HSE run on BaCdCuAs₂ (I4̄m2) finished: lowest optical phonon at the zone centre (negative if imaginary) = 49.61 cm⁻¹